First-principles data

bare θ-TaN(0001), ending in Ta, C atom (in C2H6Si; bonded to 3 H and Si) of reacted SiMe3Cl (split into C2H6Si (on Ta), CH3 (on Ta) and Cl (on Ta)), adsorbate coverage of 1.12 per nm² by RPBE ΔSCF on r2SCAN+rVV10 geometries (remark: its lab check passed, but had no case like this; the surface is metastable, as it has a lower form; other products may be lower) => C 1s core-level binding energy (CLBE, Fermi-level reference, aligned to one measured peak) 284.12 eV
Si0.5Ge0.5(100) (2×1), H-capped on every dimer atom, with 3.3 nm⁻² of the H exchanged for Cl, recoil ejection of SiCl from the surface, single trajectory, E_recoil = 9.558 eV, SiCl kicked collectively along the outward normal, 2 Si–Si + 1 Si–Ge bonds to the surface, Si depth 2.00 Å below the top atom, cell area 1.22 nm², 0 K by r2SCAN molecular dynamics => height gain of the SiCl after 9.69 fs 0.51 Å, height gain of the SiCl after 20.1 fs 1.01 Å, height gain of the SiCl after 33.47 fs 1.55 Å, height gain of the SiCl after 48.68 fs 2.06 Å, height gain of the SiCl after 64.08 fs 2.50 Å, height gain of the SiCl after 86.08 fs 3.04 Å
cubic BN (F-43m) with Se on 3.12% of the N sites (2.7×10²¹ cm⁻³), periodic array of neutral dopants, at the undoped r2SCAN lattice, no spin-orbit coupling by r²SCAN (remark: not checked against measurements) => theoretical undoped band-gap energy Eg0 4.990 eV
tetragonal (P42/nmc) Hf0.5Zr0.5O2 with Sr on 6.25% of the cation sites and Nb on 12.5% of the cation sites, stress-free, one quasi-random Hf13Zr13Nb4Sr2O64 cell by r²SCAN (remark: the same calculation in r2SCAN+rVV10 missed its lab check; the tetragonal cell is distorted, and is tetragonal only on average) => mean strain-clamped static permittivity, electronic plus ionic 38.0, smallest principal component of the clamped static dielectric tensor 19.0, intermediate principal component of the static permittivity tensor (clamped) 42.6, greatest principal value of the static relative permittivity tensor at zero strain change 52.3
α-Al2O3 (R-3c, no. 167), N_O-Zr_Al, minimum-energy configuration at every charge state by r²SCAN (remark: not checked against measurements) => relaxation volume for q = +1, EF at the VBM 12.6 Å3, relaxation volume at charge +1, Fermi level at the bottom of the conduction band 20.6 Å3
hexagonal GaN, Be_Ga-Mg_Ga, total magnetic moment 0 μB for q = 0 and 1 μB for q = -1 by DD-r2SCAN (remark: one charge is never the lowest (negative U); the spin is unsure) => mass-weighted atomic displacement between the relaxed 0 and -1 charge states 5.34 amu^½ Å, maximum ionic displacement between the 0 and -1 charge states 0.77 Å
bare zinc-blende ZnS(110), etch step ClF3(g) → ClF2 (on 1 S and 1 Zn) + F (on 1 Zn) (ClF3 breaking its Cl-F bond), 1.22 nm² cell by transition-state theory on HSE06-D3(BJ)//r2SCAN+rVV10 (remark: not checked against measurements; a barrierless path may exist) => base-10 logarithm of the forward rate constant in s⁻¹ at 25 °C, with the adsorbed state as the initial state 9.1, base-10 logarithm of the forward rate constant in s⁻¹ at 250 °C, with the adsorbed state as the initial state 10.5, base-10 logarithm of the forward rate constant in s⁻¹ at 600 °C, with the adsorbed state as the initial state 11.2
diamond cubic Si (Fd-3m), B on Si's site next to Pt on Si's site, net spin 0 μB at charge +1 and 1 μB at charge 0 by DD-r2SCAN + one-dimensional multiphonon theory with HSE06 coupling (remark: from an extrapolated curve; other routes probably dominate; such values missed their lab check badly, and real capture can be far faster) => hole capture cross section by direct multiphonon emission at 300 K for the defect in charge state 0 2.6e-16 cm²
4H-SiC, vanadium atom occupying a silicon lattice site paired with an interstitial hydrogen atom, 4H polytype, charge -1, spin 1/2, on the hexagonal site of Si, about Cs symmetry, nucleus: V with 1 H at 1.66 Å and 4 C at 1.97 to 2.07 Å, part of the defect and with the most spin by PBEsol on HSE06 geometries (remark: transition-metal guests' couplings missed their lab check; a mean over unlike nuclei or directions; the orbital term is left out, and may be large) => Fermi contact contribution to the ⁵¹V hyperfine coupling -63.9 MHz, dipolar ⁵¹V hyperfine coupling T (A∥ = a_iso + 2T) -75.0 MHz
a-HfO2 (6.7 OH/nm²), O atom (bonded to H and C, and to Hf of the surface) of intact adsorbed tBuOH, adsorbate coverage of 0.84 per nm² by r2SCAN on r2SCAN+rVV10 geometries (remark: one small patch, and a learned potential made the glass) => Bader atomic charge q(O) in the electronic ground state -1.24 e, QTAIM charge of O in the presence of the core hole, including the hole's charge -0.79 e, adsorbate Bader electron gain in the core-hole state (overstates charge transfer) 0.14
amorphous phase of In-Ga-Zn-O with 1:2:1 cation stoichiometry, Ga atom (bonded to 4 O at 1.81 to 1.88 Å) (the 2nd highest in coupling of 3 such), defect-free, melt-quenched sample 6 by LAK on r2SCAN geometries (remark: such values missed their lab check; a learned potential made the glass) => ⁷¹Ga QCC (C_Q) 12.1 MHz
added iridium atom in amorphous SiOₓ at x = 1.5, net charge -1, Fermi energy at midgap, cell average over ground-state sites by r2SCAN+rVV10 on r2SCAN geometries (remark: not checked against measurements; the glass is a bond-switching model) => incorporation energy with respect to bulk Ir 1.23 eV, solution energy relative to an isolated Ir atom -6.35 eV
wurtzite AlN with Sr on 12.5% of the cation sites and Hf on 12.5% of the cation sites, stress-free, one quasi-random Al36Sr6Hf6N48 cell, single domain by r2SCAN+rVV10 (remark: this method missed its lab check) => piezoelectric charge constant d33 8.1 pm/V, piezoelectric charge constant d31 -3.6 pm/V, piezoelectric charge constant d15 -4.2 pm/V, substrate-clamped piezoelectric response d33,f along c 5.14 pm/V
hexagonal Ru (P63/mmc, no. 194), Ni_Ru-O_i pair, 96-site supercell, pair distance 1.79 Å, no shared host neighbors, O coordinated to 3 Ru by r²SCAN => minimum O-Ru distance 1.91 Å
ordered Hf0.5Zr0.5O2 (Pc, no. 7), Sr_Hf center, polar orthorhombic phase, Hf and Zr in alternate (001) planes, charge -1, spin 1/2, about C1 symmetry, nucleus: Zr with 7 O at 2.03 to 2.29 Å, 4.01 Å from the atom with the most spin by PBEsol on HSE06 geometries (remark: this charge is never the stable one; the isotropic part is numerically unsure by about 3 MHz; the isotropic part lacks core polarization) => a_iso(⁹¹Zr) -11.2 MHz
amorphous phase of In-Ga-Zn-O with 1:3:2 cation stoichiometry, O atom (bonded to 3 Ga; 2.96 Å from the defect) at an O vacancy (charge 0; the missing O was bonded to 1 In and 2 Ga; nearest metals Ga at 1.8 Å, In at 1.8 Å, Ga at 2.8 Å, Ga at 3.3 Å and Zn at 3.3 Å) by HSE06 on r2SCAN geometries (remark: such values missed their lab check; a learned potential made the glass) => electric quadrupole coupling constant C_Q of the O-17 nucleus 5.06 MHz
single In adatom at a triangular-microfacet step edge (B step) on the (0001) face of Zn by transition-state theory on RPBE with r2SCAN+rVV10's prefactor (remark: the same calculation in r2SCAN+rVV10 missed its lab check on barriers; only a scale, as the barrier is under 3 kT) => k_edge per path for hopping along the step foot (T = 25 °C) 1.4e+11 s⁻¹, k_edge per path for hopping along the step foot (T = 100 °C) 2e+11 s⁻¹, k_edge per path for hopping along the step foot (T = 250 °C) 3.1e+11 s⁻¹, k_edge per path for hopping along the step foot (T = 400 °C) 4e+11 s⁻¹
encounter complex for gas-phase conversion of SnCl2 and Al(C2H5)3 into Sn(C2H5)Cl and Al(C2H5)2Cl by ligand exchange, singlet spin state by PW6B95-D3(BJ)//ωB97X-D3(BJ) (remark: not checked against measurements) => enthalpy minus the summed enthalpies of the isolated reactants, all at 298 K -64.6 kJ/mol
amorphous phase of In-Ga-Zn-O with 10:1:1 cation stoichiometry, O atom (bonded to 4 In at 2.13 to 2.32 Å), defect-free, melt-quenched sample 5 by r2SCAN with semicore states (remark: such values missed their lab check; a learned potential made the glass) => electric quadrupole coupling constant C_Q of the O-17 nucleus -0.81 MHz
ZrO2:(La,F) in the polar Pca2₁ phase, 6.25% cation-site La and 3.12% anion-site F, unstressed, a single quasi-random Zr30La2O62F2 supercell, uniform P reversal in which polar and spacer layers trade places by HSE06 on r2SCAN+rVV10 geometries (remark: not checked against measurements) => ferroelectric switching barrier 45.8 meV per formula unit
SiH3N(CH3)2 adsorbed on the Si/Ti-terminated Ti5Si3(0001) surface by detailed balance with unit sticking on optB88-vdW//rev-vdW-DF2 (remark: the same calculation in rev-vdW-DF2 missed its lab check on binding energies; the program warned about an electronic state) => log10 of the desorption rate constant in s⁻¹ at 200 °C -12.0, log10 of the desorption rate constant in s⁻¹ at 300 °C -6.6, log10 of the desorption rate constant in s⁻¹ at 400 °C -2.8
a-Ga-Zn-O (cation ratio Ga:Zn = 2:1), O atom (of a hydroxyl; neighbours Ga at 1.93 Å (which has 5 O), Zn at 2.18 Å (5 O), Zn at 2.24 Å (5 O); H at 0.971 Å; 0.97 Å from the defect) at interstitial H (charge +1; as a hydroxyl; nearest metals Ga at 2.3 Å, Zn at 2.6 Å, Zn at 2.6 Å, Ga at 3.0 Å and Zn at 3.3 Å), 1 eV broadening, energies calibrated against the measured ZnO peak by LAK with a full core hole on r2SCAN geometries (remark: such values missed their lab check; a learned potential made the glass) => E_onset (O K-edge, σ = 0.25 Mb) 533.91 eV, O K-edge XAS centroid (528–548 eV) 539.32 eV, O K-edge XANES peak energy (peak 1 of 3) 535.6 eV, O K-edge NEXAFS peak energy (2nd peak out of 3) 539.5 eV, O K-edge absorption peak energy (3rd of 3 peaks) 542.0 eV
Sn_6/β-Si3N4(0001) (bare surface), adsorbed without reacting with the surface by HSE06+D3(BJ)//r2SCAN+rVV10 (remark: the same calculation in r2SCAN+rVV10 missed its lab check; the surface is metastable, as it has a lower form) => ΔE(upright or heaped − flat-lying) 1.88 eV
monoclinic Ga2O3, Re_Ga center, Ga site, CN = 4 (O), d_avg = 1.84 Å, M = 0 μB (q = +4), 1 μB (q = +3), metastable at q = +3 by r²SCAN (remark: one vibration describes it poorly; from an extrapolated curve; such barriers missed their lab check, and real ones can be far lower) => classical barrier for electron capture at charge state +4 (configuration-coordinate diagram) 0.76 eV